{"formula": "Co5Ru2", "sg": "R-3m, #166", "xc": "DFT-PBEsol", "volume per atom [Å^3/atom]": 11.5}
{"formula": "AgCu2GaS4", "sg": "Pmn21", "xc": "SevenNet-0 (machine-learned potential)", "volume per atom [Å^3/atom]": 19.8}